First-principles data

ZnSnO₃ [R32], neutral Hᵢ, relative to the pure elements, supercell of 40 atoms
functional: N12
remark: doubtful: it includes the strain energy of another functional's geometry
defect formation energy: 0.96 eV

Pb₆S₄SeTe [Cm], neutral V(S) (site 2 of 4), relative to the pure elements, supercell of 36 atoms
functional: rVV10
defect formation energy: 2.29 eV

Al₆N₃P₂As [Pm], neutral V(Al) (site 6 of 6), relative to the pure elements, supercell of 24 atoms
functional: PET-MAD-S 1.6 (machine-learned potential)
defect formation energy: 2.85 eV

SrTaIr [P4/nmm], neutral Sr(Ta), relative to the pure elements, supercell of 24 atoms
functional: r2SCAN
defect formation energy: 2.23 eV

BiTaO4 [Pnc2], neutral Ta vacancy, 24-atom cell, from the pure elements
functional: SevenNet-0+D3(BJ) (machine-learned potential)
defect formation energy: 14.16 eV

LaPd₉In₂ [P4/mmm], neutral La(In), relative to the pure elements, supercell of 24 atoms
functional: PBEsol
defect formation energy: -1.42 eV

VTe₂H [R3m], neutral v(V), relative to the pure elements, supercell of 28 atoms
functional: PET-OMat-S+D3(BJ) (machine-learned potential)
defect formation energy: 2.50 eV

YAgSnTe₃ [P2₁/m], neutral V(Te) (next to 2 Sn and 3 Y), relative to the pure elements, supercell of 24 atoms
functional: BLYP
remark: doubtful: it includes the strain energy of another functional's geometry
defect formation energy: 2.33 eV

FePd₃ [P6₃/mmc], neutral Fe(Pd), iron-rich, 24 atoms/cell
functional: PBEsol
defect formation energy: 0.21 eV

SrCuGa₆ [P4/mmm], neutral V(Ga) (next to 2 Cu and 3 Ga), relative to the pure elements, supercell of 32 atoms
functional: optB88-vdW
remark: doubtful: it includes the strain energy of another functional's geometry
defect formation energy: 0.71 eV

BaFeNiP₂ [C2], neutral V(Fe), relative to the pure elements, supercell of 30 atoms
functional: PET-OMat-S (machine-learned potential)
defect formation energy: 1.51 eV

ordered InGaS₁.₅Se₁.₅ [Cm], neutral V(In) (5-fold site), relative to the pure elements, supercell of 30 atoms
functional: HSE06+D3(BJ)
remark: doubtful: it includes the strain energy of another functional's geometry
defect formation energy: 3.27 eV

HfSn2GeO8 [Cm], neutral O vacancy (site 6 of 8), 36-atom cell, from the pure elements
functional: r2SCAN
defect formation energy: 5.38 eV

AuCu₃Sn₂Bi₂ [P3m1], neutral Sn(Au), relative to the pure elements, supercell of 32 atoms
functional: r2SCAN+rVV10
remark: doubtful: it includes the strain energy of another functional's geometry
defect formation energy: 0.86 eV

TaSnS3Se [P3m1], neutral S vacancy (site 1 of 3), 24-atom cell, from the pure elements
functional: r2SCAN+D3(BJ)
defect formation energy: 3.13 eV

Pt₂Ni₁₂Si₇ [P6̄], neutral V(Si) (site 1 of 3), relative to the pure elements, supercell of 42 atoms
functional: r2SCAN+rVV10+SOC
remark: doubtful: it includes the strain energy of another functional's geometry
defect formation energy: 3.13 eV